First-principles data

Mn₄CuAgGa₂ [Pm]
functional: PET-OMat-S (machine-learned potential)
V/N: 13.0 A^3/atom

MnFe₃PtNi [Pmm2], under an applied pressure of 7.5 GPa
functional: r²SCAN
remark: doubtful
V/N: 12.4 A^3/atom

Bi₂AlS₄I [C2/m]
functional: GGA-PBEsol
V/N: 25.4 A^3/atom

PbTaNbO₆ [P-1], 67% unlike-species pairs, P-1 ordering
functional: HSE
V/N: 14.9 A^3/atom

HfPd₅Al₄ [P4/mmm]
functional: PET-OMat-S (machine-learned potential)
V/N: 15.2 A^3/atom

Ca₆HfS₈ [Fm-3m], +1.5% [111] uniaxial strain
functional: MACE-MPA-0 (machine-learned potential)
V/N: 24.6 A^3/atom

orthorhombic MnAl₆, -1.5% [001] uniaxial strain
functional: r²SCAN+rVV10
V/N: 14.8 A^3/atom

PdIr₆Sn₄ [P3m1]
functional: PET-OMat-S (machine-learned potential)
V/N: 17.7 A^3/atom

HfFeNi₆ [P4/mmm], -1% [001] uniaxial strain
functional: CHGNet 0.3.0 (machine-learned potential)
V/N: 11.8 A^3/atom

B2 caesium bromide, (110) plane strained biaxially by -2.4%
functional: GGA-PBEsol
V/N: 37.1 A^3/atom

In4GaN5 [I4/m], -1.6% uniaxial strain along [100]
functional: r²SCAN
V/N: 12.0 A^3/atom

YTaN₂O [P4mm]
functional: HSE
V/N: 14.0 A^3/atom